Calculated properties

orthorhombic Ni$_3$S (Cmcm) by r²SCAN -> formation energy -0.2 eV/atom
CuRhSe2 (R-3m) by r²SCAN -> formation energy -0.2 eV/atom
antiperovskite La$_3$AlN by r²SCAN -> formation energy -0.9 eV/atom
hexagonal AgTlTe (P$\bar{6}$m2) by r²SCAN -> formation energy -0.2 eV/atom; vs experiment: AgTlTe (Pnma): formation enthalpy = -63.6 kJ/mol (298 K, EMF)
hexagonal V$_4$ZnGeC$_2$ (P$\bar{6}$m2) by PET-OMAD-S (machine-learned potential) -> formation energy -0.5 eV/atom
tetragonal CdSiN$_2$ (I$\bar{4}$m2) by HSE -> formation energy 0.6 eV/atom
tetragonal Ti$_2$Pd$_2$Au$_2$InAl (P$\bar{4}$m2) by BEEF-vdW -> formation energy -0.5 eV/atom
trigonal P$_2$Se$_3$ (P$\bar{3}$m1) by LDA -> formation energy 0.0 eV/atom
trigonal GaAl$_2$AsSb$_2$ (P3m1) by PET-OMat-S (machine-learned potential) -> formation energy -0.2 eV/atom
tetragonal CuAgHgSnSe$_4$ (I$\bar{4}$) by LDA -> formation energy -0.2 eV/atom
cubic CsRbKP (F$\bar{4}$3m) by PET-MAD-S 1.6+D3(BJ) (machine-learned potential) -> formation energy -0.3 eV/atom
orthorhombic LaCuTe$_2$ (Pmma) by GGA-PBEsol -> formation energy -0.8 eV/atom